DFT results

Formula & Method & Remark & Allen-Feldman thermal conductivity (600 K) [W/(m K)] \\
\hline
amorphous Al$_{0.9}$Si$_{0.1}$O$_{0.997}$N$_{0.369}$ & r2SCAN+rVV10 & a learned potential made the glass; this method failed its lab check; its conductivities tend to be low & 1.83 \\
amorphous Ga61Si24In8Zn7 oxide & r2SCAN+rVV10 & a learned potential made the glass; this method failed its lab check; its conductivities tend to be low & 0.797 \\
amorphous 50.7SnO$_2$·24.6Ga$_2$O$_3$·24.6In$_2$O$_3$ & r2SCAN+rVV10 & a learned potential made the glass; this method failed its lab check; its conductivities tend to be low & 0.911 \\
amorphous Zr52Al24Si19Hf5 oxynitride with 36% N & r2SCAN+rVV10 & a learned potential made the glass; this method failed its lab check; its conductivities tend to be low & 1.13 \\